Simulation summary

At the LAK on r2SCAN geometries level, an O atom (bonded to 3 Ga; 1.98 Å from the defect) at interstitial H (charge -1; as a hydroxyl; nearest metals Ga at 2.5 Å, Zn at 2.6 Å, Ga at 2.6 Å, In at 2.8 Å and Ga at 3.0 Å) in amorphous InGaZnO₄ generated with a cooling rate of 270 K/ps (remark: such values missed their lab check; a learned potential made the glass; metals trap two of the electrons, and in HSE06 such forms are almost never as stable as charge +1; includes a lasting rearrangement of the glass) shows a quadrupole coupling C_Q of ¹⁷O of 4.35 MHz.
According to PBEsol on rescaled r2SCAN geometries, a free-standing (111) nanofilm (thickness 0.48 nm) of cubic tantalum metal (Ta) (Im-3m) (5 monolayers) (remark: not checked against measurements) has an excess energy over the bulk crystal (0 K) of 1.403 eV/atom and an excess energy per nominal surface area (0 K) of 3.01 J/m².
According to ωB97M-V/SMD//B3LYP-D4 with no outer waters, aqueous [In(C5H10NO2S)(H2O)4]²⁺ (pentagonal bipyramidal, singlet, ligand bound by 1 amine N, 1 carboxyl O and 1 thioether S; ligand, in any protonation state: L-methioninate) has a HOMO energy of -9.940 eV, a LUMO energy (may be a diffuse state) of 0.013 eV, a continuum solvation energy of -950.0 kJ/mol and a dipole moment (about the center of mass) of 19.74 D.
According to r2SCAN-D4//ωB97X-D3(BJ), the gas-phase dissociative electron attachment e⁻ + RhMe2 → RhMe + CH3⁻ (remark: not checked against measurements; a ground state's spin is unsure) has a thermochemical threshold energy at 0 K of 2.49 eV.
According to HISS, Cr_Si in zincblende SiGe (F-43m) (alloy with ordered site occupancy, spin-only moment 2 μ_B at charge state 0, 3 μ_B at charge state -1) (remark: may be a broken-symmetry spin state; from an extrapolated curve; such barriers missed their lab check, and real ones can be far lower) has a classical capture barrier from the configuration-coordinate curves (electron capture at charge 0) of 0.46 eV and a classical capture barrier from the configuration-coordinate curves (hole capture at charge -1) of 0.82 eV.
At the DFT (LDA) level, Sn-doped rutile TiO₂ (1 Sn replacing Ti in 8 formula units) ((001) film at -2% biaxial strain, space group Immm, the ideal rutile cell's axes a ≤ b, single domain at 0 K and fixed strain) (remark: the same calculation in r2SCAN+rVV10 missed its lab check; functionals disagree over twofold along one direction; functionals give different space groups; undoped rutile TiO2 comes out much too soft) shows a mean static permittivity of 190, a static permittivity normal to the film of 157, a static permittivity along a of 206, a static permittivity along b of 206 and a static permittivity along c of 157.
At the HSE06 ΔSCF on r2SCAN geometries level, an O atom (neighbours In at 2.12 Å (which has 5 O), Zn at 2.15 Å (4 O), In at 2.17 Å (6 O), In at 2.29 Å (6 O)) in amorphous indium gallium zinc oxide with an atomic ratio of In:Ga:Zn = 3:1:2 (pristine, quenched model 6) (remark: not checked against measurements; a learned potential made the glass) shows a core-level O 1s binding-energy shift (relative to its element's mean in the defect-free film) of -0.07 eV.
At the transition-state theory on r2SCAN+rVV10 level, the reaction MoCl5 → MoCl4* + Cl* at a full inhibitor layer of butylphosphonic acid (bound by BuPO3H2 + OH* → PC4H10O3* + H2O; 3.4 per nm²) on a-TiO₂ with a surface OH coverage of 4.1 per nm² (in-plane cell area 1.46 nm², pressure of the gas 10 Pa) (remark: not checked against measurements; a higher saddle may lie on the way; a product has no bond to the surface, and might desorb; a surface atom is drawn up, over an unknown barrier; an unconfirmed saddle; one patch of a glass that a learned potential made; the product can fall back, so it assumes a further step that takes 1 s; with estimated vibrations) shows a log10 of the net rate per site in s⁻¹, ignoring competing reactions (250 °C) of -8.4, a log10 of the net rate per site in s⁻¹, ignoring competing reactions (400 °C) of -7.5 and a log10 of the net rate per site in s⁻¹, ignoring competing reactions (550 °C) of -8.5.
At the scalar-relativistic r2SCAN level, an isolated neutral As–Xe atom pair (lowest of the calculated electronic states) shows a highest occupied orbital energy (3.5 Å apart) of -5.90 eV and a highest occupied orbital energy (3.75 Å apart) of -6.09 eV.
According to r2SCAN+rVV10, the reaction MoCl5 → MoCl4* + Cl* at a full inhibitor layer of pyrrole (bound by pyrrole → C4H4N* + ½ H2; 4.7 per nm²) on pristine W(110) (surface cell area 1.48 nm²) (remark: not checked against measurements; from a constrained structure, not a true saddle; the top may be a constrained point on the way into the layer) has a transition-state energy (relative to the separated reactants) of -0.99 eV and a shift of the transition-state energy by the inhibitor (inhibited less uninhibited surface, each at its best site) of 5.77 eV.
According to r2SCAN + T-matrix and Boltzmann transport, a substitutional vanadium impurity at the indium site in cubic indium sesquioxide (In site with C2 symmetry, charge state +2, free-carrier scattering neglected, defect concentration 1 × 10²⁰ cm⁻³) (remark: this method missed its lab check on dopants that give free carriers; the defect's scattering is probably a little low) has a mean phonon-defect scattering rate from the force-constant change alone (0.5 THz) of 0.051 ns⁻¹, a mean phonon-defect scattering rate from the force-constant change alone (1 THz) of 0.78 ns⁻¹, a mean phonon-defect scattering rate from the force-constant change alone (1.5 THz) of 4.2 ns⁻¹, a mean phonon-defect scattering rate from the force-constant change alone (2 THz) of 16 ns⁻¹, a mean phonon-defect scattering rate from the force-constant change alone (3 THz) of 97 ns⁻¹ and a mean phonon-defect scattering rate from the force-constant change alone (4 THz) of 99 ns⁻¹.
According to TASK on r2SCAN geometries, In2O3 (Ia-3) with Tl on 3.12% of the In sites (9.5×10²⁰ cm⁻³) (periodic array of neutral dopants, site beside 6 O, at the undoped r2SCAN lattice, site symmetry 2, no spin-orbit coupling) (remark: not checked against measurements; another form is close in energy, and other methods may prefer it) has a shift on doping of the lowest level into which the valence band edge splits of 0.000 eV, a spectral weight of the lowest level into which the valence band edge splits of 73 %, a shift on doping of the second-lowest level into which the valence band edge splits of 0.066 eV and a spectral weight of the second-lowest level into which the valence band edge splits of 22 %.
According to ωB97M-V/C-PCM//B3LYP-D4, Si–Ge bond cleavage in SiH₂(GeH₃)-GeH₃ (a cluster model of SiGe) by F⁻ in aqueous solution (microsolvated by 3 extra waters, 1 mol/L etchant, associative route, not the most favorable path found) (remark: this method missed its lab check; rough, as a constrained structure stands in for a saddle; ωB97M-V's barriers for Ge and SiGe are far above those from measured etch rates) has a Gibbs energy barrier at 25 °C (largest rise from the reactants or any minimum reached first) of 74.0 kJ/mol.
According to RPBE//rev-vdW-DF2, CH₃(ads) on (Co,Si)-terminated CoSi(100) with O preadsorbed at 7.7 nm⁻² (supercell area of 1.17 nm²) (remark: the same calculation in rev-vdW-DF2 missed its lab check on clean surfaces; the surface itself rearranges; the layer rearranges into a lower form than its reference; the layer has a lower arrangement that the search missed) has an adsorption energy (negative if bound) of -2.11 eV and a change in adsorption energy from the clean surface (positive if weaker) of -0.33 eV.
According to r2SCAN+rVV10//rev-vdW-DF2, the reaction Cu(dmap)2* → Cu(dmap)* + dmap* on Al-terminated θ-CuAl2(001) precovered with 1.6 dmap per nm² (1.83 nm² cell, dmap: 1-dimethylamino-2-propoxide) (remark: the same calculation in rev-vdW-DF2 missed its lab check on clean surfaces' barriers; the layer rearranges into a higher form than its reference, and a lower one may exist; the surface itself rearranges; the barrier may be far too high, as the top wasn't joined to the reactant; no saddle, as the path falls straight to the products) has an energy of the proposed path's top above the adsorbed reactant of 0.82 eV.
According to optB86b-vdW, parallel-stacked bilayer BN (Ab Bc registry) (stacking written from the bottom layer up, anion sites capitalized) (remark: not checked against measurements; sensitive to the choice of valence shells) has an interlayer spacing between the facing atomic planes of 3.266 Å.